Computed values

Within r2SCAN on r2SCAN+rVV10 geometries, the reaction Si-C + HF → Si-F + H-C of one molecule with one Si-C bond in Si32C16O48H32 supercell representing OSG (SiCOH) with one CH2 bridge per three oxygen bridges (mean over 3 typical bonds) (remark: the same calculation in r2SCAN+rVV10 missed its lab check on reaction energies; the glass is a bond-switching model) is found to have an energy of the product minus that of the free molecule plus the empty glass of -0.61 eV.

Within r2SCAN+rVV10, the reaction O-H* + Ru(tmm)(CO)3 → O-Ru(CO)3(tmm·H)* (Ru(tmm)(CO)3 = tricarbonyl(trimethylenemethane)ruthenium) at a full inhibitor layer of butanoic acid (bound by nPrCOOH + OH* → C4H7O2* + H2O; 3.4 per nm²), less one molecule per cell, on amorphous SiO2 with 4.1 OH per nm² (1.45 nm² cell) (remark: not checked against measurements; one patch of a glass that a learned potential made; the slab has a lower form) is found to have a reaction energy from the separated reactants to the adsorbed products of -0.73 eV.

the N(CH3)2* + O* → CH3NCH2* + OH* step on the (111) surface of Cu was studied in rev-vdW-DF2 (remark: not checked against measurements), where its energy of reaction with all species adsorbed separately equals -0.38 eV.

Within RPBE//rev-vdW-DF2, the reaction HCHO* → HCO* + H* on Ir(111) (remark: not checked against measurements) is found to have an energy of reaction with all species adsorbed separately of -0.69 eV.

Within r2SCAN+rVV10//rev-vdW-DF2, the formation of Mo(NH2)Br3* and Br* from Mo(NH2)Br4* on the Mo/N-terminated β-Mo2N(001) slab (remark: this method puts whole depositions too far uphill; may include the slab's own magnetism) is found to have an energy of reaction with all species adsorbed separately of -0.99 eV.

Within optB88-vdW//rev-vdW-DF2, the reaction NH2CH2CH2NH* → NH2CH2CH2N* + H* on Al/Ni-terminated NiAl(110) (remark: not checked against measurements) is found to have an energy of reaction with all species adsorbed separately of -0.19 eV.

Within rev-vdW-DF2, the elementary step CHCC* + * → CH* + C2* on tetragonal MoSi2(112) with Si termination (remark: not checked against measurements; the surface itself rearranges) is found to have an energy of reaction with all species adsorbed separately of 0.83 eV.

Within r2SCAN+rVV10//rev-vdW-DF2, the reaction RuO(tmm)* → RuO* + tmm* on Ru(10-11) (tmm: trimethylenemethane) (remark: this method puts whole depositions too far uphill) is found to have an energy of reaction with all species adsorbed separately of 0.10 eV.

the surface reaction SiClCH2CHCH2* → SiCH2CHCH2* + Cl* on the Si-terminated IrSi(011) surface (axes b < a < c) was studied in r2SCAN+rVV10//rev-vdW-DF2 (remark: not checked against measurements), where its energy of reaction with all species adsorbed separately equals 0.16 eV.

the reaction HI* + Cl* → HCl* + I* on Mo(110) was studied in optB88-vdW//rev-vdW-DF2 (remark: not checked against measurements), where its energy of reaction with all species adsorbed separately equals 0.03 eV.

the reaction CH3* → CH2* + H* on W(110) was studied in rev-vdW-DF2 (remark: not checked against measurements), where its energy of reaction with all species adsorbed separately equals -0.43 eV.

CH3NH* → CH3* + NH* on Al/Rh-terminated RhAl(110) was studied in r2SCAN+rVV10//rev-vdW-DF2 (remark: not checked against measurements), where its energy of reaction with all species adsorbed separately equals -0.28 eV.

The etch step *Al + *OH + HF(g) → *Al-F + H2O(g) (HF turning OH into H2O; once the site has reacted with 1 HF) on pristine α-Al2O3(0001) (1.37 nm² cell) was studied in ωB97M-V//r2SCAN+rVV10 (remark: not checked against measurements; a surface atom is also pulled from its site), where its reaction energy ΔE = E(separated products) − E(separated reactants) equals 1.84 eV and its final-state energy before desorption, relative to the separated reactants equals 0.51 eV.

the surface reaction Ta(HI)(NH)* → Ta(NH)* + HI* on the N termination of ε-phase TaN(10-11) was studied in RPBE//rev-vdW-DF2 (remark: this method puts whole depositions too far uphill), where its energy of reaction with all species adsorbed separately equals 0.04 eV.

the reaction Si(CH3)(N(C(CH3)(NCH3))(CH3))* → SiN(C(CH3)(NCH3))(CH3)* + CH3* on Co(0001) was studied in optB88-vdW//rev-vdW-DF2 (remark: not checked against measurements), where its energy of reaction with all species adsorbed separately equals 0.51 eV.

Ni–ring bond cleavage on Si-terminated NiSi2(111) (Ni(cyclo[CCHCHCHCH])(NO)* → Ni(NO)* + cyclo[CCHCHCHCH]*) was studied in RPBE//rev-vdW-DF2 (remark: this method puts whole depositions too far uphill), where its energy of reaction with all species adsorbed separately equals 0.09 eV.

adsorbed SiH4 + adsorbed Br → adsorbed SiH3 + adsorbed HBr on Si-terminated TaSi2(10-12) was studied in RPBE//rev-vdW-DF2 (remark: not checked against measurements), where its energy of reaction with all species adsorbed separately equals 0.88 eV.

Within rev-vdW-DF2, CH3NH2* → CH3* + NH2* on Al-terminated Al3Ti(110) (remark: not checked against measurements) is found to have an energy of reaction with all species adsorbed separately of -0.53 eV.

Within r2SCAN+rVV10//rev-vdW-DF2, the reaction MoH2Cp2* → MoH2(cyclo[CCHCHCHCH])(Cp)* + H* on Si-terminated Mo5Si3(110) (remark: this method puts whole depositions too far uphill) is found to have an energy of reaction with all species adsorbed separately of -0.90 eV.

Within optB88-vdW//r2SCAN+rVV10, the reaction HfCp2Me2 → C12H15Hf* + H* (by C-H scission; HfCp2Me2 = bis(cyclopentadienyl)dimethylhafnium) on pristine Pt(111) (1.07 nm² cell) (remark: not checked against measurements; its electronic state is in doubt) is found to have a reaction energy from the separated reactants to the adsorbed products of -1.97 eV.

Within r2SCAN+rVV10, the reaction O-H* + HfI4 → O-HfI3* + HI on hydroxylated ZrO2(-111) in the monoclinic phase, with 4.5 bridging OH/nm² (1.33 nm² cell) (remark: not checked against measurements; other bonds change too) is found to have a reaction energy from the separated reactants to the adsorbed products of -2.19 eV, a net reaction energy with reactants and products at infinite separation of -1.61 eV and a desorption energy of the gaseous by-product of 0.58 eV.

the reaction Rh(EtCp)* → Rh(cyclo[C(CHCH3)CHCHCHCH])* + H* on Rh(111) was studied in rev-vdW-DF2 (remark: this method puts whole depositions too far uphill), where its energy of reaction with all species adsorbed separately equals -0.28 eV.

the transfer of SiI2 from adsorbed cyclo[C(CH2CH3)(SiI2)CHCHCHCH] to the (Ni,Si)-terminated (111) face of NiSi to leave an adsorbed EtCp ligand was studied in optB88-vdW//rev-vdW-DF2 (remark: not checked against measurements; the surface itself rearranges; a bond is so stretched that an adsorbate may be little more than its pieces), where its energy of reaction with all species adsorbed separately equals -0.58 eV.

the SiHCH3* → SiCH3* + H* step on the Si-terminated RhSi(011) slab (MnP prototype, axes b < a < c) was studied in RPBE//rev-vdW-DF2 (remark: not checked against measurements), where its energy of reaction with all species adsorbed separately equals -0.18 eV.